PBEsol on r²SCAN geometries gives Sc migration by the vacancy mechanism in TiSi2 (space group Cmcm) (on Ti's site, paired with a vacancy of Ti, axes a < c < b) (remark: not checked against measurements) a solute-vacancy binding energy (positive if they attract) of 0.03 eV. PBEsol predicts that the band of the O-H stretch of OH bonded to Si (one mode per cell) at the reacting site before the step O-SiMe3* + Sn(NMe2)4 → O-Sn(NMe2)3* + SiMe3(NMe2) (earlier: SiMe3(NMe2) binds at O-H and loses NMe2 as HNMe2) on α-cristobalite SiO2(101) surface with 4.9 single silanol groups per nm² (1.6 nm² cell) (remark: not checked against measurements) has an infrared intensity (per cell, field normal to the surface) of 30 km/mol. HSE06 on r²SCAN geometries gives an O atom (bonded to 1 In, 1 Ga and 2 Zn at 1.97 to 2.30 Å) in amorphous multicomponent oxide with In, Ga and Zn cations in a mole ratio of 1:4:1 (defect-free, quenched sample 6) (remark: such values missed their lab check; a learned potential made the glass) a quadrupole coupling C_Q of ¹⁷O of -2.05 MHz. LC-ωPBE-D3(BJ)/SMD//B3LYP-D4 gives the aqueous oxidation of the Si-H bond of Si(GeH3)3-H (a cluster model of SiGe) by peracetic acid with HF (3 further explicit waters, etchant at 1 mol/L, its parts already together, one-step oxidation) (remark: this method missed its lab check) a Gibbs energy barrier at 25 °C (largest rise from the reactants or any minimum reached first) of 155.4 kJ/mol and a log10 of the Eyring rate per bond in s⁻¹ (25 °C, 1 mol/L of preassociated etchant) of -14.4. r²SCAN+rVV10 on rescaled rev-vdW-DF2 geometries predicts that hydrogen ingress at the (111) face of palladium (the most weakly bound atom of an adsorbed layer of 10.1 H atoms/nm² (6 per cell), with the others left on the surface, from its most stable site up to 2.15 Å deep to that 2.15 to 4.3 Å deep) (remark: not checked against measurements) has an overall barrier (without zero-point energy) of 0.21 eV. r2SCAN gives Mg on Si's site at the perfect 60° dislocation in Si (space group Fd-3m) (Burgers vector 1/2⟨110⟩, line along ⟨110⟩, glide plane (111), core structure: glide set, with a 5/7 ring and its core atoms paired along the line, one defect per 15.4 Å of line) a distance from Mg to its nearest atom (in the bulk, charge -1) of 2.51 Å, a Löwdin charge of Mg (in the bulk, charge -1) of 1.37 e and a Hirshfeld moment of Mg (in the bulk, charge -1) of 0.10 μB. r²SCAN+rVV10//rev-vdW-DF2 predicts that the Si3H8* + F* → SiH3SiH2SiH2* + HF* step on Si-terminated WSi2(112) (tetragonal phase) at 14.5 nm⁻² F precoverage (1.24 nm² cell) (remark: not checked against measurements; the surface itself rearranges; the layer rearranges into a lower form than its reference; the layer rearranges into a higher form than its reference, and a lower one may exist; the layer has a lower arrangement that the search missed; may include a further rebuilding of the surface) has a reaction energy (each species adsorbed separately) of 0.17 eV. HISS predicts that Cl on O's site in amorphous Ga-Zn oxide (Ga:Zn = 1:5) (mean over sites) (remark: a learned potential made the glass; not checked against measurements) has a Fermi level, counted upwards from the conduction band minimum, at which the ion takes two electrons and parts into a neutral O vacancy and a distant ion (charge +1) of -0.10 eV. HSE06-D3(BJ)//r²SCAN+rVV10 predicts that the reaction AsH3(g) → AsH2* + H* (dissociative adsorption; AsH2 goes to the Al adatom and H to the N rest atom) at an adatom and the nearest rest atom (bare Al and bare N) on clean AlN(000-1)-(2×2) surface with Al adatoms (1.00 nm² cell) (remark: not checked against measurements) has an adsorption energy before reaction (negative if bound) of -1.07 eV and a reaction energy (from the separated reactants to the product) of -3.39 eV. rev-vdW-DF2//r²SCAN+rVV10 gives the reaction Zn(C2H5)2(g) → ZnC2H5* + C2H5* (dissociative adsorption; ZnC2H5 goes to the As atom and C2H5 to the In atom) at two bonded surface atoms (bare In and bare As) on clean InAs(110) (1.57 nm² cell) (remark: not checked against measurements) an adsorption energy before reaction (negative if bound) of -0.68 eV and a reaction energy (from the separated reactants to the product) of -0.97 eV. HSE06 on r²SCAN geometries gives an O atom (bonded to 1 In and 3 Zn; 2.86 Å from the defect) at an O vacancy holding one H (charge -1; as H on metal; the missing O was bonded to 1 Ga and 3 Zn; nearest metals Zn at 1.6 Å, Zn at 1.8 Å, Ga at 1.9 Å, Zn at 2.0 Å and In at 3.4 Å) in amorphous InGaZnO4 (remark: such values missed their lab check; a learned potential made the glass; metals trap two of the electrons, and in HSE06 such forms are almost never as stable as charge +1) a quadrupole coupling C_Q of ¹⁷O of -1.95 MHz. r2SCAN gives Ag solute at the (20-21)[1-210] symmetrical tilt grain boundary in hcp Ru (one solute atom per 0.72 nm²) (remark: only its sign was checked against measurements; the host has moments that may be an artifact) a Rice-Wang change in the work of separation per solute atom (negative if embrittling) (solute left where the cleavage finds it) of -1.06 eV and a change in the work of separation per area (solute left where the cleavage finds it) of -0.24 J/m². HSE06 on r²SCAN+rVV10 geometries gives polar orthorhombic Hf0.5Zr0.5O2 (Pca2₁) with N on 3.12% of anion sites, charge-compensated by vacancies on 1.56% of O sites ((001) film at -2% biaxial strain, one quasi-random Hf16Zr16O61N2 cell, uniform polarization reversal with the polar and spacer layers swapping roles) a computed band gap (at the transition state) of 4.44 eV. PBEsol on HSE06 geometries gives Mg on Hf's site next to Si on Hf's site in monoclinic HfO2 (space group P21/c) (charge -1, spin 1/2, about C1 symmetry, nucleus: O with 1 Si at 1.72 Å and 1 Hf at 2.20 Å, with the most spin) (remark: this charge is never the stable one) an isotropic ¹⁷O hyperfine coupling a of -45.7 MHz, an axial ¹⁷O hyperfine coupling b (A∥ = a + 2b) of -76.4 MHz, a quadrupole coupling eQVzz/h of ¹⁷O of 7.29 MHz and a net spin on the atom (in its Voronoi cell) of 0.481 electrons. B3LYP-D4/C-PCM gives the second transition state in the aqueous cleavage of the In-P bond of In(OH)2(H2O)-PH2 (a cluster model of InP) by water (no further explicit waters, etchant at 1 mol/L, hydrolysis; at this point: In-P breaks) a In-P distance (bond to the leaving group) of 3.825 Å and a magnitude of the imaginary frequency of 43 cm-1. HSE06 gives Ta on Ge's site in diamond-cubic Ge (space group Fd-3m) (at the measured lattice, charge -1, spin 1, about Td symmetry, nucleus: Ge with 4 Ge at 2.44 to 2.45 Å, 6.19 Å from the atom with the most spin, mean of 12 alike) (remark: the isotropic part lacks core polarization) a principal ⁷³Ge hyperfine value (smallest in size) of -0.32 MHz, a principal ⁷³Ge hyperfine value (middle in size) of -0.34 MHz and a principal ⁷³Ge hyperfine value (largest in size) of -0.52 MHz. r²SCAN+rVV10 gives a free-standing (-111) slab of monoclinic (P21/c) HfO2 with 6 cation layers (with 2 H2O taken up on each face, doped with 2 La for Hf and 1 O vacancy per 44 Å² cell, dopants in the outermost cation layer) (remark: not checked against measurements; includes a lasting rearrangement of the host) a mean change on doping in the bond vectors of cation layer 1 (counted from the face near the dopants) of 0.54 Å, a mean change on doping in the bond vectors of cation layer 2 (counted from the face near the dopants) of 0.09 Å, a mean change on doping in the bond vectors of cation layer 3 (counted from the face near the dopants) of 0.02 Å, a mean change on doping in the bond vectors of cation layer 4 (counted from the face near the dopants) of 0.01 Å, a mean change on doping in the bond vectors of cation layer 5 (counted from the face near the dopants) of 0.00 Å and a mean change on doping in the bond vectors of cation layer 6 (counted from the face near the dopants) of 0.01 Å. RPBE on r²SCAN geometries gives the antimony interstitial in TaB2 (space group P6/mmm) (remark: not checked against measurements) a solution energy (against bulk Sb) of 13.65 eV. RPBE on r²SCAN geometries gives vacancy-mediated migration of cadmium in IrAl (space group Pm-3m) (on Ir's site, paired with a vacancy of Ir) (remark: the same calculation in r2SCAN missed its lab check; an upper bound) an activation energy of diffusion at a fixed vacancy concentration of 4.13 eV. ωB97M-V/SMD//B3LYP-D4 predicts that the first transition state in the aqueous oxidation of the Si-Si bond of Si(OH)3-Si(SiH3)2GeH3 (a cluster model of SiGe) by H2O2 (3 further explicit waters, etchant at 1 mol/L, multistep oxidation; at this point: Si-O forms and H transfer) has a Si-Si Wiberg bond order (bond to the leaving group) of 0.82, an intrinsic atomic orbital charge on the central Si of 1.55 e, an intrinsic atomic orbital charge on the leaving Si of -0.24 e and a Si-O Wiberg bond order (forming bond) of 0.35. ωB97X-D3(BJ) gives the gas-phase silylation NbCp(CO)4 + SiH4 → Nb(SiH3)(CO)4 + CpH a H-C distance (new bond in the second product) of 1.11 Å and a H-C Mayer bond order (new bond in the second product) of 0.92. optB88-vdW//rev-vdW-DF2 predicts that the reaction Ru(Me-amd)2* → Ru(Me-amd)* + Me-amd* on Al/Ru-terminated RuAl(110) (Me-amd: N,N'-dimethylacetamidinate) (remark: the same calculation in rev-vdW-DF2 missed its lab check; the barrier may be far too high, as the path may not begin at the reactant's lowest pose) has an activation barrier from the adsorbed reactant of 1.77 eV. RPBE//rev-vdW-DF2 gives C6H6 on O/Mo(321) at an O precoverage of 16.2 atoms/nm² (1.11 nm² cell) (remark: the same calculation in rev-vdW-DF2 missed its lab check on clean surfaces; it binds differently on the clean surface) a change in adsorption energy from the clean surface (positive if weaker) of 1.17 eV. transition-state theory on RPBE with r²SCAN+rVV10's prefactor gives a Ni adatom on Ta(100) (remark: the same calculation in r2SCAN+rVV10 missed its lab check on barriers; the prefactor is assumed, and may be tenfold off) a rate per path of exchange with a surface atom (25 °C) of 2.1e-18 s⁻¹, a rate per path of exchange with a surface atom (100 °C) of 2.4e-12 s⁻¹, a rate per path of exchange with a surface atom (250 °C) of 2e-05 s⁻¹ and a rate per path of exchange with a surface atom (400 °C) of 0.14 s⁻¹. r2SCAN gives a Ge vacancy near the heterointerface of Si0.5Ge0.5 coherently grown on Si(001) (7.7 Å into the Si0.5Ge0.5 from interface 1, at a site bonded to 3 Ge + 1 Si) (remark: one site in one model; a nearby site is lower; a lower state of another sort isn't counted; the same calculation in HSE06 missed its lab check) a transition level above valence band of Si0.5Ge0.5 (0/-1) of 0.10 eV. harmonic transition-state theory on rev-vdW-DF2 predicts that the reaction Ni(cyclo[C(CHCH3)CHCHCHCH])(EtCp)* → Ni(EtCp)* + cyclo[C(CHCH3)CHCHCHCH]* on Al-terminated Ni2Al3(10-11) (remark: this method missed its lab check on barriers) has a log10 of the forward rate constant in s⁻¹ (200 °C) of 9.6, a log10 of the forward rate constant in s⁻¹ (300 °C) of 10.1, a log10 of the forward rate constant in s⁻¹ (400 °C) of 10.5 and a log10 of the backward rate constant in s⁻¹ (300 °C, per site at unit coverages) of 2.5. r²SCAN+rVV10 gives a surface W atom (bonded to 10 W, and to C and Al of the adsorbate; 0.1 Å above the adsorbate-free surface's top heavy atom) beside the adsorbed product of the step AlMe* → Al* + Me* (earlier: AlMe3 monomer dissociates at its bond to Me, then the fragment gives Me to the face) on bare W(110) surface (coverage 0.88 per nm²) (remark: the product may have lower forms) a shortest bond length W-W of 2.72 Å, a longest bond length W-W of 3.21 Å, a bond length W-C (to the adsorbate) of 2.50 Å and a bond length W-Al (to the adsorbate) of 2.99 Å. r2SCAN gives a Zn atom (bonded to 5 O; 3.77 Å from the defect) at an O vacancy (charge +2; the missing O was bonded to 2 In, 1 Ga and 1 Zn; nearest metals Zn at 2.2 Å, In at 2.3 Å, In at 2.3 Å, Ga at 2.9 Å and Ga at 3.2 Å) in amorphous In-Ga-Zn oxide (In:Ga:Zn = 1:3:2) (remark: such values missed their lab check; a learned potential made the glass) a quadrupole coupling C_Q of ⁶⁷Zn of 25.1 MHz and a field-gradient asymmetry η of 0.18. LAK with a full core hole on r²SCAN geometries predicts that an O atom (neighbours Ga at 1.86 Å (which has 4 O), Ga at 1.87 Å (4 O), Ga at 1.92 Å (4 O); 2.07 Å from the defect) at an O vacancy (charge +2; the missing O was bonded to 3 Ga; nearest metals Ga at 2.1 Å, Ga at 2.2 Å, Ga at 3.0 Å, Ga at 3.1 Å and Ga at 3.3 Å) in amorphous Ga2O3 (remark: such values missed their lab check; a learned potential made the glass) has a shift of the onset of the O K-edge absorption (relative to the same atom without the defect) of 0.38 eV and a shift of the centroid of the O K-edge absorption (relative to the same atom without the defect) of -0.32 eV. HSE06 gives interstitial O near the interface of amorphous Al2O3 on amorphous In3GaZn2O8 (5.6 Å into the amorphous Al2O3 from interface 1, bonded to 1 Al + 1 O at charge 0, bonded to 3 Al at charge -2) (remark: one site in one model) a net spin moment (charge state -2) of 0.00 μB, a length of the O atom's shortest bond, to Al (charge state -2) of 1.794 Å and an intrinsic atomic orbital (IAO) charge of the O atom (charge state -2) of -0.92 e. r²SCAN+rVV10 predicts that a surface Zn atom (bonded to 3 O, and to F of the adsorbate; 1.0 Å below the adsorbate-free surface's top heavy atom; one of 3 alike) beside reacted MoF6 (split into F5MoO (with O from the slab, on Zn) and F (on Zn)) on bare (10-10) facet of hexagonal wurtzite ZnO (coverage 0.75 per nm²) (remark: other products may be lower) has a shortest bond length Zn-O of 1.86 Å, a longest bond length Zn-O of 1.96 Å and a bond length Zn-F (to the adsorbate) of 2.04 Å. r²SCAN on HSE06 geometries predicts that boron-site chromium in BN (space group F-43m) (charge +1, spin 1, about Td symmetry, nucleus: N with 3 B at 1.56 Å and 1 Cr at 1.77 Å, 1.77 Å from the atom with the most spin, mean of 4 alike) has a quadrupole coupling eQVzz/h of ¹⁴N of -0.55 MHz and a net spin on the atom (in its Voronoi cell) of -0.007 electrons.